DFT results

DFT-HSE06 gives a complex of substitutional gold and substitutional aluminum (AuSi–AlSi) in diamond cubic Si in No. 227 (charge -1, spin 1/2, about Cs symmetry, nucleus: Au with 3 Si at 2.36 to 2.40 Å and 1 Al at 2.53 Å, part of the defect, 2.4 Å from the atom with the most spin) (remark: transition-metal guests' couplings missed their lab check; the orbital term is left out, and may be large) an A(¹⁹⁷Au) principal value (smallest in magnitude) of -0.29 MHz, an intermediate-magnitude principal value of the ¹⁹⁷Au hyperfine tensor of -52.3 MHz, an A(¹⁹⁷Au) principal value (largest in magnitude) of -63.8 MHz and a core-polarization part of the isotropic ¹⁹⁷Au hyperfine coupling of -4.57 MHz.